DFT-r2SCAN run on HfZrSb [C2/c] finished: mean interatomic distance between zirconium and its 5 nearest neighbouring atoms = 2.950 Å, mean interatomic distance between hafnium and its 5 nearest neighbouring atoms = 2.947 Å